- trigonal ordered Hf₀.₅Zr₀.₅Se₁.₅Te₀.₅ (P3m1): optB88-vdW (remark: doubtful: it includes the strain energy of another functional's geometry) heat of formation -1.3 eV/atom
- rhombohedral ordered PbZr₀.₅Ti₀.₅O₃ (R3m): DFT-r2SCAN heat of formation -2.6 eV/atom
- tetragonal Al2 Lu1 O6 Ti1 (P4/mmm): SevenNet-0 (machine-learned potential) heat of formation -2.7 eV/atom
- rhombohedral ordered Mg₀.₅Cd₀.₅Te (R3m): r2SCAN+rVV10 heat of formation -0.8 eV/atom
- rhombohedral Bi2 Fe1 O6 Ru1 (R3): DFT-PBEsol heat of formation -1.1 eV/atom
- monoclinic Hf1 Mo1 Se4 (P2/m): DFT (LDA) (remark: doubtful: it includes the strain energy of another functional's geometry) heat of formation -0.8 eV/atom
- SnSiO4 (C2): MS2 (remark: doubtful: it includes the strain energy of another functional's geometry) heat of formation -2.0 eV/atom
- orthorhombic Hg1 S2 Se1 Zn2 (Imm2): DFT-PBEsol heat of formation -0.6 eV/atom
- hexagonal Ga2 Hf6 Re1 (P6̄2m): PET-OMat-S (machine-learned potential) heat of formation -0.3 eV/atom
- SmBiV2O8 (I-4m2): PBE+U heat of formation -2.7 eV/atom
- trigonal F6 Fe1 Li1 Mg1 (P3̄1c): PBE+U heat of formation -3.2 eV/atom
- HfMoS3 (P21/m): DFT-PBEsol heat of formation -1.2 eV/atom
- tetragonal ordered CdS₀.₅Se₀.₂₅Te₀.₂₅ (I4̄m2): DFT-r2SCAN heat of formation -0.6 eV/atom
- rhombohedral C1 Si1 V2 (R3̄m): vdW-DF-cx (remark: doubtful: it includes the strain energy of another functional's geometry) heat of formation -0.5 eV/atom
- cubic As1 Zr1 (F4̄3m): revPBE heat of formation -0.5 eV/atom
- tetragonal In1 Li1 O1 (P4/mmm): DFT-PBEsol heat of formation -1.2 eV/atom